Task: estimate the r2SCAN+rVV10 result for Cs1 Na1 Te2 Zn1(11-1) surface (C2/c) (remark: perhaps lowered by a distortion).
Answer: surface energy per unit area 0.24 J/m^2

Q: What does r2SCAN give for anti-bixbyite magnesium nitride?
A: The lattice thermal conductivity κa at 300 K from r2SCAN BTE calculations is 14.47 W m⁻¹ K⁻¹, the lattice thermal conductivity along the b axis at 300 K (BTE, r2SCAN) is 14.47 W m⁻¹ K⁻¹, the c-axis phonon thermal conductivity κph at T = 300 K (Boltzmann transport equation, r²SCAN meta-GGA) is 14.47 W m⁻¹ K⁻¹, the Λ50 at 300 K (phonon BTE, r2SCAN) is 68.6 nm, the directionally averaged lattice thermal conductivity κl at 300 K for a monoisotopic composition (Peierls–Boltzmann equation, r2SCAN) is 14.93 W m⁻¹ K⁻¹ and the Γ_4ph/Γ_total of heat-carrying phonons at 300 K (r2SCAN, BTE) is 1.7 %.